Calculated properties

- Sn$_3$NO$_4$F$_3$ (R3, #146): DFT-HSE06 (remark: doubtful: two programs disagree under PBEsol) calculated minimum vertical band gap 3.084 eV
- Cs$_4$BeAs$_2$ (R$\bar{3}$m, #166): DFT-r2SCAN (remark: without LO-TO splitting) ω$_{max}$(Γ) 779 1/cm
- SrZnAg (P$\bar{6}$m2, #187): DFT-PBEsol (remark: doubtful) ρλ figure of merit for c-axis transport 19.15 10⁻¹⁶ Ω m²
- SrLaIr (P3m1): TPSS enthalpy of formation -0.29 eV atom⁻¹
- InZnF$_3$ (Pm$\bar{3}$m, #221): DFT-PBEsol C$_{44}$ 27.99 GPa, ν$_H$ 0.348, polycrystalline longitudinal sound velocity 4.644 km s⁻¹, transverse sound velocity v$_t$ of the polycrystalline aggregate 2.242 km s⁻¹, elastic Debye temperature θ$_D$ 312.5 K
- LiCo2IO6 (R3): DFT-PBEsol lowest zone-centre optic mode frequency (negative when imaginary) 176.0 1/cm
- Mg$_2$FeH$_6$ (Fm$\bar{3}$m, #225), at 20 GPa: B3LYP calculated band gap E$_g$ 4.76 eV
- AuSn$_2$In (I4/mmm, #139): AM05 mean atomic volume 23.2 Å³ per atom
- IrCoNi$_2$Si$_2$ (P4mm, #99): DFT-PBEsol enthalpy of formation -0.49 eV atom⁻¹
- PdCu3 (I4/mmm): DFT-PBEsol resistivity–mean free path product in the basal plane 9.125 10⁻¹⁶ Ω m², ρλ figure of merit for c-axis transport 7.802 10⁻¹⁶ Ω m²
- SrNiSeO$_6$ (P312, #149), at 4 GPa: SG4 mean atomic volume 11.9 Å³ per atom
- delafossite AgAlO$_2$ (R$\bar{3}$m, #166): DFT (LDA) calculated minimum vertical band gap 2.786 eV